First-principles data

[DFT-r2SCAN] In-Ga-Zn oxide (amorphous, 2:2:1 metal atomic ratio), 98 O atoms, pristine structure from quench run 6 (remark: not checked against measurements; a learned potential made the glass): atom-to-atom spread (1σ) of the initial-state O 1s shift = 0.32 eV, most negative deviation of the initial-state oxygen 1s binding energy from its mean = -0.91 eV, highest O 1s binding energy shift from the atoms' average in the initial-state approximation = 0.91 eV
[rev-vdW-DF2] SiHI adsorbed on the (131) surface of C54-phase TiSi2 with mixed Si/Ti termination (lattice parameters a < b < c): net adsorbate charge (Bader partitioning of the electron density) = -0.59 e, ΔWF on adsorption, 1.11 nm² per adsorbate = 0.17 eV, ω_max of the adsorbate (harmonic) = 1563 1/cm
[r²SCAN with semicore states] amorphous InGaZnO4 cooled from the melt at 3 K/ps, Zn atom (bonded to 4 O at 1.91 to 1.98 Å), pristine structure from quench run 3 (remark: such values missed their lab check; a learned potential made the glass): ⁶⁷Zn quadrupolar coupling constant C_Q = -17.2 MHz
[HSE06 on r²SCAN+rVV10 geometries] vacancy-compensated Nd-doped Pca2₁ ZrO2, Nd on 6.25% of cation sites and vacancies on 1.56% of O sites, unstressed, one Zr30Nd2O63 SQS, uniform polarization inversion, polar → tetragonal → reversed polar (remark: 4f levels left out): calculated band gap (at the transition state) = 5.0 eV
[r²SCAN with HSE06 band edges] zircon-type ZrSiO4, Cl_{O}, chemical potentials referenced to the elemental phases (remark: not converged with the cell's size; not checked against measurements): defect formation energy at mid-gap = 4.57 eV, most stable charge state with the Fermi level at midgap = 1 e
[PBEsol ΔSCF on r²SCAN+rVV10 geometries] bare W(110), surface W atom (bonded to 10 W, and to Cl of the adsorbate; level with the adsorbate-free surface's top heavy atom; one of 3 alike) beside the adsorbed product of the step SiH2Cl2 → SiH2Cl* + Cl*, coverage 0.88 per nm² (remark: its lab check passed, but had no case like this; the product may have lower forms): W 4f7/2 core-level binding energy relative to EF (calibrated against one experimental peak) = 31.27 eV, EB(W 4f7/2) − EB(substrate W 4f7/2) = -0.12 eV
[PBEsol on r²SCAN+rVV10 geometries] Pca2_1 Hf0.5Zr0.5O2 (111) slab in vacuum (5 cation layers), polar direction c, Hf/Zr/Hf/Zr plane sequence, each surface loses 4 O and gains as many NH per 45 Å² cell (remark: not checked against measurements): energy of the parent bulk crystal relative to the bulk monoclinic (P21/c) phase = 55.2 meV per cation
[DFT (LDA)] (Ca, Ti)-codoped w-GaN with Ca on 8.33% and Ti on 8.33% of cation sites, (0001) film, -2% biaxial strain, one Ga40Ca4Ti4N48 SQS (remark: not checked against measurements): piezoelectrically stiffened longitudinal sound velocity along the c axis = 7.76 km/s
[optB88-vdW//rev-vdW-DF2] RhCl(PF3)2(ads) → Rh(PF3)2(ads) + Cl(ads) on the Rh(211) surface (remark: the same calculation in rev-vdW-DF2 missed its lab check; it probably has a faster way to split): energy of the activated complex relative to the reactant in the gas phase = -4.16 eV
[r²SCAN-D4//ωB97X-D3(BJ)] gaseous GaH2(NiPr2), name: (diisopropylamido)dihydridogallium (remark: this method's mean absolute error is over its lab check's limit): vertical IE = 7.74 eV
[r²SCAN+rVV10] W native oxide, modeled as a-WO3 with 4.1 OH/nm², reaction O-H* + HfCl4 → O-HfCl3* + HCl at a full inhibitor layer of (dimethylamino)trimethylsilane (bound by SiMe3(NMe2) + H* → SiC3H9* + C2H7N; 2.7 per nm²), less one molecule per cell,, 1.46 nm² supercell (remark: not checked against measurements; from a constrained structure, not a true saddle; one patch of a glass that a learned potential made): transition-state level, with the zero of energy at the separated reactants = 0.57 eV, activation barrier relative to the adsorbed state = 1.72 eV, change in transition-state energy on inhibition, inhibited minus uninhibited, most favourable site on each surface = 1.39 eV
[ωB97M-V/SMD//B3LYP-D4 with no outer waters] monocation [In(HO2)(OH)(H2O)4]⁺ in water solution, octahedral, singlet, ligand bound by 1 O, protonated at O; ligand, in any protonation state: peroxide: E_HOMO = -9.856 eV, E_LUMO (possibly a diffuse state) = 0.139 eV, continuum-model energy of solvation = -381.6 kJ mol⁻¹, dipole moment (origin at the center of mass) = 4.92 D
[r²SCAN + Boltzmann transport] L10 PtZn (space group P4/mmm) (remark: this method missed its lab check): electrical resistivity due to phonon scattering at 673 K, current along a = 8.42 micro-ohm cm, electron-phonon resistivity at 673 K along [001] = 5.65 micro-ohm cm, ρph,avg at 673 K (average over directions) = 7.24 micro-ohm cm
[DFT-r2SCAN] rutile TiO2 (space group P4_2/mnm, No. 136), Zr_{Ti}, defect charge of 0 (remark: such values missed their lab check, which had only other elements): mean initial-state Ti 2p binding energy shift of 2 atoms at 3.0 Å from the defect centre, relative to the pristine crystal = -0.13 eV
[HSE06 on r²SCAN geometries] In-Ga-Zn oxide (amorphous, 1:3:2 metal atomic ratio), Ga atom (neighbours O at 1.82, 1.82 and 1.86 Å; nearest metal Zn at 2.93 Å; 1.79 Å from the defect) at an O vacancy (charge +1; the missing O was bonded to 1 In and 2 Ga; nearest metals Ga at 1.8 Å, Ga at 1.9 Å, In at 2.7 Å, Zn at 3.4 Å and In at 3.5 Å) (remark: a learned potential made the glass; this form is never the stable one in HSE06): integrated s spin density within the atom's PAW sphere = 0.044 electrons, p-orbital spin population in the atom's PAW sphere = 0.071 electrons, nd↑ − nd↓ in the atom's PAW sphere = 0.014 electrons
[HSE06-D3(BJ)//r²SCAN+rVV10] H/Si(110) surface, H-covered everywhere but the reaction site, reaction Ge2H6(g) → Ge2H5* + H* (dissociative adsorption) at two bonded surface atoms (bare Si and bare Si), 1.25 nm² surface cell (remark: not checked against measurements; other bonds change too; the product isn't quite the equation's): energy of the product relative to the separated reactants = -1.51 eV
[optB88-vdW on rev-vdW-DF2 geometries] adsorbate-free Cu(100) surface, ordered monolayer of the alkyne C10H18 (R-C≡CH → RCC* + ½ H2, R = octyl) (remark: not checked against measurements; a small difference, which magnifies errors): differential reaction energy per molecule from 3.94 to 4.51 molecules/nm² (negative = favorable) = -1.5 eV, differential reaction energy per molecule from 4.51 to 5.26 molecules/nm² (negative = favorable) = -1.8 eV
[TASK] interstitial C near the interface of SiO2 with the polar 4H-SiC faces, (0001) and (000-1), 4.2 Å into the 4H-SiC from interface 1, the Si face, (0001), of 4H-SiC against SiO2, bonded to 1 C + 2 Si at charge +2, bonded to 1 C + 3 Si at charge -2 (remark: one site in one model; shallow levels aren't counted; a lower state of another sort isn't counted; its depth differs with its charge): thermodynamically stable charge state with EF at the 4H-SiC valence band maximum = 2 e, thermodynamically stable charge state with the Fermi level at the 4H-SiC CBM = -2 e
[PBEsol on HSE06 geometries] SiO2 film on Si3N4, O vacancy (charge 0; 2.7 Å into the amorphous SiO2 from the interface; nearest its centre are Si at 1.4 Å, Si at 1.5 Å and O at 2.4 Å) in a stack (remark: atoms' shifts narrowly missed their lab check; one small model of the interface): initial-state shift in the 2p binding energy of one silicon atom caused by the defect centered 1.4 Å away = -0.05 eV, initial-state shift in the 2p binding energy of one silicon atom caused by the defect centered 1.5 Å away = -0.07 eV, initial-state O 1s BE shift due to the defect for the atom with the lower of 2 distinct values 2.4 Å from its center = 0.02 eV, initial-state contribution to the defect-induced O 1s binding-energy shift ΔEB of an individual atom 2.4 Å from the defect center (algebraically higher of 2 distinct shifts at that distance) = 0.10 eV, initial-state shift in the 1s binding energy of one oxygen atom caused by the defect centered 2.5 Å away = 0.07 eV, initial-state shift in the 1s binding energy of one oxygen atom caused by the defect centered 2.6 Å away = 0.02 eV
[DD-r²SCAN] low quartz (SiO2), O_{i}, net spin moment: 0 μB for charge 0, 1 μB for charge -1 (remark: a lower electronic state was found; such values missed their lab check): vertical excitation energy from the defect level to the CBM, initial charge state -1 = 8.94 eV, vertical photoluminescence energy for hole capture at charge -1 = 1.64 eV
[HSE06 + transition-state theory with r²SCAN prefactors] an O vacancy holding two H in amorphous In-Ga-Zn oxide (In:Ga:Zn = 5:1:6), mean over sites (remark: a learned potential made the glass; not checked against measurements; a larger cell would probably lower r2SCAN's barrier at some sites): lg of the lowest-barrier 2 metal–H → H2 rate in s⁻¹, 0 charge state, 100 °C = -5.5, lg of the lowest-barrier 2 metal–H → H2 rate in s⁻¹, 0 charge state, 250 °C = -0.1, lg of the lowest-barrier 2 metal–H → H2 rate in s⁻¹, 0 charge state, 400 °C = 3.0
[DFT-PBEsol] β-Si3N4(0001) with 6.0 NH2/nm² and 6.0 NH/nm², band of the Si-N stretch of NH2 bonded to Si (mixed with the motion of the slab's own bonds; 2 modes per cell) at the reacting site before the step N-H* + HfCp(NMe2)3 → N-Hf(C5H5)(NMe2)2* + HNMe2, cell area 1.5 nm² (remark: such values missed their lab check in r2SCAN+rVV10): harmonic vibrational frequency (intensity-weighted average) = 827 1/cm
[PBE0-D3(BJ)//ωB97X-D3(BJ)] gaseous MoO⁺, quartet, cation of: molybdenum monoxide (remark: a ground state's spin is unsure): ΔE_elec (doublet − quartet) = 0.23 eV
[TASK on r²SCAN geometries] β-Ga2O3 (C2/m) with Nb on 8.33% of the Ga sites (3.2×10²¹ cm⁻³), periodic array of neutral dopants, site beside 6 O, at the undoped r2SCAN lattice, site symmetry m, no spin-orbit coupling (remark: not checked against measurements; dopant states pin the Fermi level, so the carrier count is an estimate): electron Fermi energy (EF − Ec) from the unperturbed host band structure at the same carrier concentration = 0.245 eV, rigid-band DOS at EF of the host at the same n-type carrier concentration = 6.1e+20 per eV per cm³